Calculations on CrFe₄(101) in Fmmm, No. 69 with r2SCAN yield a γ_surf of 2.38 J/m^2.

Calculations on orthorhombic SrSnO₃ in Pnma, No. 62 with a fit to the RPA's screening (on r2SCAN's bands) yield a screening parameter of 1.43 Å⁻¹.

With r2SCAN, we obtain for V₆SnAs in Pm3̄, No. 200 a G-modulus of 90 GPa and a modulus of elasticity of 233 GPa.

With r2SCAN+rVV10, we obtain for Ta₈Ru(112̄0) in R3̄, No. 148 a γ_surf of 3.27 J/m^2.